DFT results

When potassium permanganate (Pnma) is calculated with DFT-r2SCAN, the effective hole mass parallel to b is 2.8 mₑ, the c-axis hole effective mass is 7.6 mₑ and the hole effective mass along a is 29 mₑ.

We ran DFT-r2SCAN on Ti8PdSn2 (C2/m) and found that its largest sphere-integrated spin magnetic moment is 0.84 μB.

When Gd<sub>2</sub>Co<sub>2</sub>Hg (Cmmm, #65) is calculated with DFT-r2SCAN, the average partial charge on gadolinium by Bader partitioning is 1.43 e, the average partial charge on cobalt by Bader partitioning is -0.83 e and the average partial charge on mercury by Bader partitioning is -1.19 e.

We ran DFT-r2SCAN on LiAg3Np2S6 (C2/m) and found that its mean Li Bader volume is 4.0 Å^3, its mean Ag Bader volume is 18.9 Å^3, its mean Np Bader volume is 19.0 Å^3 and its mean S Bader volume is 25.4 Å^3.

When CaTiS<sub>3</sub> (Pnma, #62) is calculated with DFT-r2SCAN, the shear modulus is 45.8 GPa, the tensile modulus is 116 GPa, the transverse contraction ratio is 0.26, the mass density is 3.07 g/cc, the K is 80.8 GPa and the universal anisotropy index A^U is 0.27.

We ran r2SCAN+rVV10 on RbAc2AgS4 (Cmcm) and found that its Ag–S nearest-neighbor distance is 2.57 Å, its Ac–S nearest-neighbor distance is 2.95 Å and its Rb–S nearest-neighbor distance is 3.35 Å.

We ran DFT-r2SCAN on ordered Ba<sub>0.5</sub>Sr<sub>0.5</sub>MgF<sub>4</sub> (I-4, #82) and found that its shear modulus is 13.6 GPa, its tensile modulus is 37.8 GPa, its transverse contraction ratio is 0.40, its mass density is 3.86 g/cc, its K is 59.6 GPa and its universal anisotropy index A^U is 9.1.

When Ba<sub>3</sub>Sn<sub>2</sub>P<sub>4</sub> (P2<sub>1</sub>/c, #14) is calculated with r2SCAN+rVV10, the hole effective mass at 18° from the a axis is 1.1 mₑ, the effective hole mass parallel to b is 1.5 mₑ and the effective mass of holes at 18° to the ab-plane normal is 2.2 mₑ.

When Ba<sub>2</sub>HfO<sub>2</sub>S<sub>2</sub> (I4/mmm, #139) is calculated with DFT-r2SCAN, the energy above hull (E<sub>hull</sub>) is 87 meV per atom, the atomization energy per atom is 6.08 eV per atom, the mass density is 6.20 g/cc and the formation energy with SOC is -2.928 eV per atom.

When C<sub>13</sub>H<sub>32</sub>Br<sub>2</sub>N<sub>2</sub>O<sub>2</sub> (P1, #1) is calculated with r2SCAN+rVV10, the bulk modulus divided by modulus of rigidity is 2.28, the compressional wave velocity is 3.46 km/s, the S-wave velocity V<sub>S</sub> is 1.82 km/s, the Debye velocity is 2.03 km/s, the Debye temperature is 295 K and the glass limit of κ<sub>lat</sub> is 0.94 W/(m·K).

When Ca<sub>2</sub>LaCu<sub>4</sub>Si<sub>4</sub> (Immm, #71) is calculated with DFT-r2SCAN, the volume is 19 Å3/atom.

We ran DFT-r2SCAN on Ti<sub>2</sub>Rh<sub>3</sub>Zn<sub>2</sub> (C2/m, #12) and found that its volume is 14 Å3/atom.

When Mo<sub>9</sub>O<sub>25</sub> (Pc, #7) is calculated with r2SCAN+U, the electron effective mass along a is 1.1 mₑ, the effective electron mass in the b direction is 1.6 mₑ and the effective mass of electrons along the ab-plane normal is 25 mₑ.

When Sr2MgAu4Al3 (P-4m2) is calculated with DFT-r2SCAN, the calculated fundamental gap including spin–orbit effects is 0.00 eV.

We ran r2SCAN+U+rVV10 shifted to the HSE06 gap on ordered Cs<sub>0.5</sub>Na<sub>0.5</sub>FeI<sub>4</sub> (P-3, #147) and found that its refractive index at 589 nm (E ⊥ c) is 2.38 and its refractive index n in the crystallographic c direction at λ = 589 nm is 2.37.

We ran DFT-r2SCAN on WFe<sub>2</sub>Ni (P4/mmm, #123) and found that its volume is 12 Å3/atom.

When Y5Os2O12 (C2/m) is calculated with DFT-r2SCAN, the ΔE<sub>f</sub> is -3.0 eV per atom.

When Fe<sub>3</sub>Rh<sub>2</sub> (C2/m, #12) is calculated with DFT-r2SCAN, the volume is 13 Å3/atom.

When CsCdUBr<sub>6</sub> (P312, #149) is calculated with r2SCAN+U, the ΔE<sub>f</sub> is -1.6 eV per atom.

We ran r2SCAN+rVV10 on Y<sub>5</sub>AsTe<sub>5</sub> (C2/m, #12) and found that its bare conduction-electron plasma energy E<sub>p</sub> is 3.37 eV, its minimum Drude plasma frequency over polarization directions is 2.98 eV, its lowest-energy plasmon is 1.30 eV, its transparency window width above the plasmon energy is 0.45 eV, its solar absorptance of an opaque sample is 67 % and its visible light transmittance of a 10 nm film is 67 %.

When Ag<sub>5</sub>PTe<sub>6</sub> (C2/m, #12) is calculated with r2SCAN+rVV10, the density of states at the Fermi level with spin-orbit coupling is 0.47 per eV per atom.

When Y<sub>2</sub>RhGa<sub>6</sub> (P-3m1, #164) is calculated with DFT-r2SCAN, the main component V<sub>zz</sub> of the EFG tensor at Y is 4.98 ×10²¹ V/m², the η<sub>Q</sub>(Y) is 0.00, the main component V<sub>zz</sub> of the EFG tensor at Rh is -0.64 ×10²¹ V/m², the η<sub>Q</sub>(Rh) is 0.00, the main component V<sub>zz</sub> of the EFG tensor at Ga is -4.50 ×10²¹ V/m² and the η<sub>Q</sub>(Ga) is 0.71.

When Ti4GaAlO2 (P-6m2) is calculated with DFT-r2SCAN, the main component V<sub>zz</sub> of the EFG tensor at Ga is -13.3 ×10²¹ V/m², the η<sub>Q</sub>(Ga) is 0.00, the Ga quadrupolar coupling magnitude is 55.2 MHz, the max. NQR freq. (Ga) is 27.6 MHz, the main component V<sub>zz</sub> of the EFG tensor at Al is -3.69 ×10²¹ V/m² and the η<sub>Q</sub>(Al) is 0.00.

We ran r2SCAN+rVV10 on Cs<sub>2</sub>KInBr<sub>6</sub> (P2<sub>1</sub>/c, #14) and found that its calculated bandgap is 3.2 eV.